{"formula": "a-InGaZnO4 (cooling rate 3 K/ps)", "case": "O atom (bonded to 2 In, 1 Ga and 1 Zn at 1.85 to 2.31 Å), defect-free, quenched sample 4", "xc": "LAK on r2SCAN geometries", "remark": "such values missed their lab check; a learned potential made the glass", "quadrupole coupling C_Q of ¹⁷O [MHz]": 2.48}